1. titanium aluminide (TiAl) in P4/mmm, phosphorus in an interstitial position (Pᵢ), under 1 bar each of PH3 and H2, if no compound forms: PBEsol on rescaled r²SCAN geometries (remark: not checked against measurements; run without spin, though r2SCAN would give the crystal moments) log10 of the equilibrium concentration of dissolved P in atoms per host atom at 100 °C -7.5, log10 of the equilibrium concentration of dissolved P in atoms per host atom at 400 °C -4.1, log10 of the equilibrium concentration of dissolved P in atoms per host atom at 800 °C -2.4
2. tungsten (W) in Im3̄m, phosphorus in an interstitial position (Pᵢ), under 1 bar of P2, if no compound forms: r2SCAN meta-GGA (remark: not checked against measurements) log10 of the equilibrium concentration of dissolved P in atoms per host atom at 100 °C -70.8, log10 of the equilibrium concentration of dissolved P in atoms per host atom at 400 °C -41.3, log10 of the equilibrium concentration of dissolved P in atoms per host atom at 800 °C -27.6